DFT results

compound, symmetry, case, functional, remark, isotropic hyperfine coupling A_iso of the ⁷³Ge nucleus [MHz], uniaxial part (A∥ − A_iso)/2 of the Ge-73 hyperfine tensor [MHz]
diamond-cubic Ge, Fd-3m, "In on Ge's site next to N on Ge's site, at the measured lattice, charge -1, spin 1/2, about C3v symmetry, nucleus: Ge with 4 Ge at 2.45 to 2.46 Å, 8.27 Å from the atom with the most spin, mean of 6 alike", PBEsol on HSE06 geometries, the cell is far too small for this state; sensitive to the k-mesh; the isotropic part lacks core polarization, -13.8, -0.24